DFT results

According to HSE06-D3(BJ)//r2SCAN+rVV10, the reaction OH* + BuNH2 → C4H10N* + H2O (BuNH2 = butylamine) on amorphous SiO2 surface with an OH density of 4.1 nm⁻² (cell footprint 1.45 nm²) (remark: r2SCAN+rVV10 missed its lab check on barriers; a lower path may exist; one patch of a glass that a learned potential made; the slab has a lower form) has an activation barrier from the adsorbed state of 1.78 eV and a transition-state level, with the zero of energy at the separated reactants of 0.43 eV. According to rev-vdW-DF2, H* on Mo(110) with 1.7 pre-adsorbed (CH3)3CN* per nm² (1.75 nm² of surface per periodic cell) (remark: this method missed its lab check on clean surfaces; the clean surface's cell may differ in width) has an adsorption energy penalty vs. the clean surface (positive = weaker binding) of -0.06 eV. According to HSE06 on r2SCAN geometries, an O atom (bonded to 1 In and 2 Ga; to 2 In and 2 Ga without the defect; 2.77 Å from the defect) at an O vacancy holding two H (charge +2; as one H on metal and a hydroxyl; the missing O was bonded to 1 In and 2 Ga; nearest metals In at 1.8 Å, Ga at 1.8 Å, Ga at 2.7 Å, Ga at 2.9 Å and Ga at 3.5 Å) in amorphous In-Ga mixed oxide with a molar In-to-Ga ratio of 3:1 (remark: such values missed their lab check; a learned potential made the glass; the sign means little, as η is near 1) has an oxygen-17 quadrupolar coupling C_Q of 5.27 MHz. According to PBEsol on r2SCAN+rVV10 geometries, the Pt(111)/w-Al0.67Sc0.33N(0001)/Pt(111) capacitor in short circuit (8 cation planes thick, ordered alloy with zigzag chains of the rarer cation, fcc Pt strained to fit the film, abrupt single-domain model, with 2/3 N added for each outermost cation at its top interface, polarized toward the top interface) (remark: not checked against measurements) has a ΔΦ_Bn (top interface, vs. stoichiometric interface) of -0.01 eV. At the ωB97M-V without VV10//ωB97X-D3(BJ) level, gaseous GeCl(NMe2) (name: chloro(dimethylamido)germanium) shows a dipole moment μ of 3.11 D. According to harmonic transition-state theory on RPBE//rev-vdW-DF2, the surface reaction CH2CNHC_ads → CH2CNC_ads + H_ads on single-crystal Rh(111) has a log10(k_f/s⁻¹) at 200 °C of 0.4, a log10(k_f/s⁻¹) at 300 °C of 2.7, a log10(k_f/s⁻¹) at 400 °C of 4.2 and a log₁₀(k_−1/s⁻¹), reverse step, per site with θ = 1 for each reacting adsorbate, T = 300 °C of 1.2. At the r2SCAN on r2SCAN+rVV10 geometries level, one CH4 molecule in amorphous Si4O5N2 (at one cell's lowest site, centred 2.84 Å from the nearest atom of the undisturbed glass, closest contact H to O 2.54 Å) (remark: not checked against measurements; a learned potential made the glass) shows a solution energy (relative to the free gas, negative if bound) of 0.22 eV. According to r2SCAN-D4//ωB97X-D3(BJ), gaseous ZnMe(OMe) (name: methoxo(methyl)zinc) (remark: not checked against measurements) has an IP_vert of 9.25 eV and an adiabatic ionization potential of 8.92 eV. At the DFT-LDA level, polar orthorhombic (Pca21) Hf0.5Zr0.5O2 with Sn on 6.25% of the cation sites ((001) film at 0% biaxial strain, one quasi-random Hf15Zr15Sn2O64 cell) (remark: not checked against measurements) shows an a-axis lattice parameter of 5.201 Å, a cell parameter b of 4.996 Å and a cell parameter c of 5.016 Å. According to DD-r2SCAN, interstitial Si in β-Si3N4 (space group P63/m) (net spin 1 μB at charge +3 and 0 μB at charge +2, in a metastable form at charge +2) (remark: such values missed their lab check) has a luminescence band width at 0 K for capture of an electron by the defect with charge +3 of 0.69 eV. According to detailed balance with unit sticking on rev-vdW-DF2, Si-terminated IrSi(011) slab (axes b < a < c) carrying adsorbed Si2H6 (remark: this method missed its lab check on binding energies; some starts fell apart, so it may be short-lived) has a log10 of the desorption rate constant in s⁻¹ at 200 °C of 11.0, a log10 of the desorption rate constant in s⁻¹ at 300 °C of 11.7 and a log10 of the desorption rate constant in s⁻¹ at 400 °C of 12.2. According to rev-vdW-DF2, Mo(NH2)(HI)* on the Mo/N-terminated β-Mo2N(001) surface has a shortest Mo_ads–Mo_surf distance of 2.27 Å, a closest I(ads)–Mo(surf) contact of 3.30 Å, a closest N(ads)–Mo(surf) contact of 2.15 Å, a d(Mo–I) in the adsorbate of 2.76 Å, a d(I–H) in the adsorbate of 1.76 Å and a d(Mo–N) in the adsorbate of 2.09 Å. According to RPBE on rescaled r2SCAN geometries, the B–vacancy complex in titanium (Ti) (space group P6_3/mmc) (12-fold Ti-coordinated B, including the cost of creating the vacancy, α-rhombohedral B reference state) (remark: not checked against measurements) has a heat of solution without zero-point correction of 0.92 eV. According to transition-state theory on optB88-vdW//r2SCAN+rVV10, the reaction O-H* + HfCl4 → O-HfCl3* + HCl on wurtzite-type CoO(0001) surface with a bridging OH coverage of 5.7 nm⁻² (model of the native oxide of Co) (A = 1.40 nm², P = 10 Pa) (remark: r2SCAN+rVV10 missed its lab check on sticking probabilities; other bonds change too; the products lie above the transition state; the saddle covers only an earlier part of the step; the saddle covers only part of the step; this method nearly closes the oxide's gap; with estimated vibrations) has a log10 of the reaction probability per impingement at T = 250 °C of 0.0. According to CCSD(T)//ωB97X-D3(BJ), the electron-induced dipolar dissociation of gaseous Re(OH)2 into Re(OH)⁺ and OH⁻ (remark: not checked against measurements; includes a large, rough spin-orbit shift; a ground state's spin is unsure) has a reaction threshold energy from thermochemistry at 0 K of 10.50 eV. According to r2SCAN meta-GGA, a Ga atom (bonded to 5 O; 3.36 Å from the defect) at an O vacancy (charge +2; the missing O was bonded to 2 Ga and 1 Zn; nearest metals Ga at 2.1 Å, Ga at 2.7 Å, Zn at 2.7 Å, Ga at 3.4 Å and Zn at 3.9 Å) in melt-quenched amorphous InGaZnO4 (quench rate 270 K/ps) (remark: such values missed their lab check; a learned potential made the glass) has a ⁷¹Ga quadrupolar coupling constant C_Q of 10.1 MHz and a quadrupolar asymmetry of 0.75. According to PBEsol + transition-state theory with r2SCAN vibrations, Pt2Si (space group I4/mmm) (0.2 at.% excess Pt) (remark: the same calculation in r2SCAN missed its lab check on diffusion in compounds; a lower path may exist) has an E_a(Pt, ⊥ c, 300 °C) for net transport, non-tracer of 2.88 eV, a log10[D_Pt (cm² s⁻¹)] for net mass transport, not tracer diffusion, at 100 °C, ⊥ c of -37.9, a log10[D_Pt (cm² s⁻¹)] for net mass transport, not tracer diffusion, at 300 °C, ⊥ c of -24.3 and a log10[D_Pt (cm² s⁻¹)] for net mass transport, not tracer diffusion, at 400 °C, ⊥ c of -20.5. At the ωB97M-V//ωB97X-D3(BJ) level, the unimolecular decomposition of IrOCl3(g) to IrOCl2(g) and Cl(g) (remark: not checked against measurements) shows a bond cleavage energy at 0 K of 2.00 eV. At the ωB97M(2)//PBE0-D3(BJ) level, the gas-phase reaction CH3CH(CH3)NHCCH → CH3CHCH2 + CHCNH2 (remark: not checked against measurements) shows a reaction enthalpy Δ_rH at T = 298 K of 82.8 kJ/mol. According to B2GP-PLYP-D3(BJ)//ωB97X-D3(BJ), dissociative electron attachment to gas-phase CBrI3 yielding CBrI2⁻ + I (remark: not checked against measurements) has a reaction threshold energy from thermochemistry at 0 K of -0.66 eV. According to RPBE on rescaled r2SCAN geometries, a free-standing 0.72 nm thick (100) film of Cu (space group Fm-3m) (4 atomic layers, with 7.8 F atoms/nm² adsorbed in an ordered layer on the top face, 300 K, current along [001]) (remark: not checked against measurements) has a width-normalised Sharvin conductance G_Sh/W of 5.46 G₀/nm, a conductance per unit cross-section in the ballistic limit of 0.576 ×10¹⁵ S/m², a per-area ballistic conductance ratio (G/A)/(G/A)_bulk of 0.548, an electrical conductivity normalized to the bulk value for the same constant relaxation time of 0.362 and a ballistic conductance relative to the clean film along the same crystal direction of 0.554. At the rev-vdW-DF2//r2SCAN+rVV10 level, the reaction OH* + EtOH → OEt* + H2O (EtOH = ethanol) on amorphous HfO2 surface with an OH density of 6.7 nm⁻² (cell footprint 1.19 nm²) (remark: not checked against measurements; one patch of a glass that a learned potential made) shows an energy of the adsorbed products relative to the separated reactants of -0.86 eV, an overall energy change of reaction from isolated reactants to isolated products of -0.04 eV and a desorption energy E_des of the gas-phase product of 0.82 eV. According to r2SCAN+rVV10, one HF molecule in hydrogenated amorphous carbon (a-C:H) with 36% H (modelled as C96H54) (at one cell's bottleneck, in a ring of 24 C atoms, centred 1.69 Å from the nearest atom of the undisturbed glass, closest contact H to C 1.76 Å) (remark: not checked against measurements; the glass is a bond-switching model) has an energy barrier for permeation from the gas phase to the highest saddle point on the most favourable path through the glass of 0.17 eV, an energy barrier for diffusion along the easiest path through the glass (highest point minus lowest-energy site) of 0.77 eV and a zero-point energy correction to the permeation barrier of 0.06 eV. According to HSE06 hybrid DFT, antisite N on the Al sublattice (N_Al) in aluminum nitride (AlN) (charge +1, spin 1/2, about Cs symmetry, nucleus: Al with 4 N at 1.85 to 1.98 Å, 2.8 Å from the atom with the most spin, mean of 2 alike) has a ²⁷Al C_Q of 8.61 MHz, a η_EFG of 0.29, a Voronoi spin population of the atom of 0.017 electrons, an atomic s spin population ρ_s (PAW sphere) of 0.004 electrons, a p-projected spin magnetization within the atom's PAW sphere of 0.007 electrons and an integrated d spin density inside the atomic PAW sphere of 0.003 electrons. At the r2SCAN + transition-state theory with a kT/h prefactor level, O vacancy in the vicinity of the a-InGaZnO4/a-SiO2 interface (model no. 2) (0.5 Å into the amorphous SiO2 from interface 2, total charge +1, reaction: H in the O vacancy → the vacancy + H on a nearby anion) (remark: one path at one site in one model; not checked against measurements) shows a common logarithm of the forward rate coefficient in s⁻¹, with zero-point correction, at 125 °C of -21.2 and a common logarithm of the forward rate coefficient in s⁻¹, with zero-point correction, at 400 °C of -7.0. At the r2SCAN meta-GGA level, Ni diffusion via vacancies in cobalt disilicide (CoSi2) (space group Fm-3m) (substituting for Co, as a complex with a vacant Co site) shows a Q_B(Ni, TS) from Bader charge analysis of -1.07 e, a μ(Ni) at the transition state of 0.0 μ_B, a saddle-point relaxation volume of 3.5 Å^3 and a minimum Ni-Si distance at the transition state of 2.29 Å. At the dielectric-dependent range-separated hybrid r2SCAN level, 2H-WSe2 (monolayer, free-standing), defect: CO_Se (remark: such values missed their lab check) shows a transition level ε(0/+) measured from the VBM of 0.12 eV, a transition level ε(0/+) measured down from the CBM of 2.45 eV, an ε(+1/0) − E_vac of -5.64 eV, a transition level ε(-/0) measured from the VBM of 1.42 eV, a transition level ε(-/0) measured down from the CBM of 1.15 eV and an ε(0/-1) − E_vac of -4.34 eV. At the B3LYP-D4/C-PCM level, the second transition state in the aqueous cleavage of the Si-O bond of Si(OH)3-OH by HF (3 further explicit waters, etchant at 1 mol/L, associative path; at this point: H transfer) shows a length of the Si–O bond to the leaving group of 1.789 Å and an abs(ν_imag) of 257 cm^-1. According to RPBE//rev-vdW-DF2, the reaction CH2CH* + O* → CH2C* + OH* on Pt(111) has an activation energy E_a (reference: reactants adsorbed separately) of 1.38 eV. According to HSE06 (partly with r2SCAN force constants) + T-matrix and Boltzmann transport, the C vacancy in 4H-silicon carbide (space group P6_3mc) (4H phase, carbon k position, q = +2, orientation-averaged, no scattering by free electrons or holes) (remark: the same calculation in r2SCAN missed its lab check on dopants that give free carriers; the defect's scattering is probably a little low; from a small supercell, whose images affect the defect strongly; a lower structure may have been missed; this charge state may not be the stable one) has a defect concentration for a 10% reduction in lattice thermal conductivity at room temperature of 2.4e+18 cm^-3 and a defect concentration for a 50% reduction in lattice thermal conductivity at room temperature of 5.3e+19 cm^-3. According to B2GP-PLYP-D3(BJ)//ωB97X-D3(BJ), gaseous SnH3(OMe) (name: trihydrido(methoxo)tin) (remark: not checked against measurements; the ion is at best metastable) has an adiabatic electron affinity EA_ad of -0.07 eV and a VDE (anion) of 1.51 eV. According to scalar-relativistic r2SCAN, an isolated pair of neutral Si and Sr atoms (lowest electronic state found, spin-unrestricted) has a ⟨S²⟩ value at R = 0.5 Å of 2.01, a ⟨S²⟩ value at R = 0.6 Å of 0.00, a ⟨S²⟩ value at R = 0.7 Å of 2.01, a ⟨S²⟩ value at R = 0.8 Å of 6.03, a ⟨S²⟩ value at R = 0.9 Å of 6.03 and a ⟨S²⟩ value at R = 1 Å of 0.00.